| Crystal | Space group | Case | Method | Remark | Result |
|---|---|---|---|---|---|
| SnNbS₂Se₂ | P2/m, #10 | freestanding sheet, 2 layers | PBE+D3(BJ) | - | computed bandgap 0.0 eV |
| SnGeSiN₄ | Pm, #6 | Sb substitutional on Sn (site 1 of 2), 1 in 4 | DFT-PBEsol | - | substitutional energy 1.7 eV |
| Cd4Se3S | P-43m | neutral Cd vacancy, 32-atom cell, from the pure elements | RPBE | doubtful: it includes the strain energy of another functional's geometry | formation enthalpy 3.3 eV |
| tetragonal PbTiO3 | P4mm | neutral Pb vacancy, under +2% of biaxial strain in the (001) plane, 40-atom cell, from the pure elements | DFT-PBEsol | - | formation enthalpy 4.5 eV |
| (110) InSb surface | - | 11.7 Å film | DFT-PBE | - | E_surf 0.4 J/m² |
| (001) ordered TiGe₀.₅Si₁.₅ surface | P2/c, #13 | 8.6 Å film | DFT-PBE | doubtful: it includes the strain energy of another functional's geometry | E_surf 1.7 J/m² |
| Sc4Se2TeS3 | - | sheet | DFT-PBE | doubtful | E_vac − E_CBM 5.3 eV |
| (11-20) ordered InP₀.₅Sb₀.₅ surface | R3m, #160 | 6.6 Å film | DFT-PBEsol | - | VBM depth below vacuum 4.9 eV |